LuCuCdZnTe4 in No. 160 by r²SCAN+rVV10 => net spin moment 0.00 μB per atom
NaAl4W3Re4O27 in Pc by r2SCAN => crystallographic density Dx 6.11 g cm⁻³, energy above the convex hull of competing phases 46 meV/atom, cohesive energy Ec 6.06 eV/atom, total DOS at the Fermi energy 0.10 per eV per atom
Hf6Al7 in No. 166 by the Boltzmann equation for a metal (r²SCAN, scaled by Ziman's formula, with PBEsol's spin-orbit correction) => electrical resistivity due to phonon scattering at 77 K in the Ziman approximation, using r2SCAN with any correction for spin-orbit interaction 7.53 micro-ohm cm
Ir2Si3 in P63/mmc, (10-10) surface by r2SCAN => specific surface energy 1.43 J m-2
MgAl2S4 in Fd-3m, wavelength: 248, thickness: 2000, diameter: 50, bias: 3, gap: HSE06, bands: semilocal by a photodiode's simulation (drift-diffusion, with HSE06's gap and AMSET on r²SCAN's bands) => photodiode f_3dB 7.01 GHz, QE at 248 nm 100 %, bandwidth × quantum efficiency 7.01 GHz, J_sat 467.4 A/cm²
Cu2AuNbTe4 in No. 111 by r²SCAN+rVV10 => bulk modulus B 37 GPa
Re2RuB6 in No. 63 by r2SCAN => net spin moment 0.00 μB per atom
ZnNiP2O7 in No. 14 by Boltzmann equation in r²SCAN+U => off-diagonal share of the phonon thermal conductivity at 300 K in an r2SCAN+U BTE calculation 15.00 %, mean phonon Γ/ω at 300 K (r2SCAN+U BTE) 2.20 %
Ba3RuH6O in No. 127 by r2SCAN => enthalpy of formation -1.02 eV/atom
TiTa2W2N3 in No. 139 by r2SCAN => bulk modulus B 331 GPa
Y6IrO12 in No. 148 by r2SCAN => Λ at κ_cum/κL = 0.5 (r2SCAN phonon BTE, 300 K) 45.7 nm, four-phonon scattering fraction for heat-carrying modes at 300 K from the Boltzmann transport equation with r2SCAN 7.0 %
Si2P2Se in No. 44 by r²SCANh => theoretical min. direct gap 1.66 eV, crystallographic density Dx 3.09 g cm⁻³, energy above the convex hull of competing phases 27 meV/atom